formula	symmetry	system	functional	calculated smallest direct gap [eV]
Mg3Zn2O5	R-3m	at 8 GPa	hybrid DFT (HSE06)	4.308